crystal	space group	case	method	remark	lattice thermal conductivity at 200 K [W/(m K)]	lattice thermal conductivity at 400 K [W/(m K)]	lattice thermal conductivity at 600 K [W/(m K)]
wurtzite BeO	No. 186	substitutional B on the Be site, defect charge +1, conc. 1E20 cm-3, w/o free-carrier scattering, directional avg.	PBEsol (partly with r²SCAN force constants) + T-matrix and Boltzmann transport	the same calculation in r2SCAN missed its lab check on dopants that give free carriers; the defect's scattering is probably a little low	505	193	122
zinc-blende SiC	-	substitutional Sn on the C site, neutral, defect concentration 1 × 10²⁰ cm⁻³	PBEsol (partly with r²SCAN force constants) + T-matrix and Boltzmann transport	the same calculation in r2SCAN missed its lab check; may not be converged in the phonon mesh	212	136	102
zinc-blende BAs	-	substitutional P on the B site, q = +1, 1 unpaired spin, defect density 1e20 cm⁻³, without phonon-carrier scattering	PBEsol (partly with r²SCAN force constants) + T-matrix and Boltzmann transport	the same calculation in r2SCAN missed its lab check on dopants that give free carriers; leaves out scattering by the defect's spin or reorientation; rough, as its electronic state depends on the k-points	171	118	94.9
β-Ga2O3	C2/m	vacancy on O's site, fourfold O site, neutral, 1e20 defects/cm³, averaged over directions	r²SCAN + T-matrix and Boltzmann transport	this method missed its lab check; a lower structure may have been missed; this charge state may not be the stable one	23.2	11.5	7.76
wurtzite ZnO	P63mc	Si on Zn's site, charge +2, no free-carrier scattering, 1e20 defects/cm³, averaged over directions	r²SCAN + T-matrix and Boltzmann transport	this method missed its lab check on dopants that give free carriers; the defect's scattering is probably a little low	51.5	25.4	16.5
InP	-	substitutional Li on the In site, [defect] = 1×10²⁰ cm⁻³, q = -2, ignoring scattering from mobile carriers	r²SCAN + T-matrix and Boltzmann transport	this method missed its lab check on dopants that give free carriers; the defect's scattering is probably a little low; the change in the bonds probably reaches beyond the atoms calculated	31.1	18.5	13.2
MgO	Fm-3m	Zn on Mg's site, neutral, 1e20 defects/cm³	PBEsol (partly with r²SCAN force constants) + T-matrix and Boltzmann transport	the same calculation in r2SCAN missed its lab check	68.3	34.3	22.0
ZnInGaO₄	No. 160	oxygen vacancies, ordered cell, site: O, coordination: 1 Ga + 3 Zn, charge: 0, defect conc.: 1E+20 cm-3, directional avg.	r²SCAN + T-matrix and Boltzmann transport	this method missed its lab check; the real, disordered material conducts heat much less well; a lower structure may have been missed; this charge state may not be the stable one	29.7	14.0	9.40
bixbyite In₂O₃	-	Zn interstitial, [defect] = 1×10²⁰ cm⁻³, q = +2, ignoring scattering from mobile carriers	HSE06 (partly with r²SCAN force constants) + T-matrix and Boltzmann transport	the same calculation in r2SCAN missed its lab check on dopants that give free carriers; the defect's scattering is probably a little low	12.8	6.99	5.11
wurtzite AlN	P63mc	Zr on Al's site, charge +1, no free-carrier scattering, 1e20 defects/cm³, averaged over directions	PBEsol (partly with r²SCAN force constants) + T-matrix and Boltzmann transport	the same calculation in r2SCAN missed its lab check on dopants that give free carriers; the defect's scattering is probably a little low	178	102	73.2
monoclinic HfO2	P21/c	Al on Hf's site, charge -1, no free-carrier scattering, 1e20 defects/cm³, averaged over directions	r²SCAN + T-matrix and Boltzmann transport	this method missed its lab check on dopants that give free carriers; the defect's scattering is probably a little low; the host's anharmonic force constants fit less well than usual	16.7	8.50	5.90
beta-Si3N4	P63/m	interstitial Li, charge +1, no free-carrier scattering, 1e20 defects/cm³, averaged over directions	PBEsol (partly with r²SCAN force constants) + T-matrix and Boltzmann transport	the same calculation in r2SCAN missed its lab check on dopants that give free carriers; the defect's scattering is probably a little low; this method makes the pure crystal's conductivity far too high; rough, as an atom is too loosely held to be harmonic	234	98.1	60.8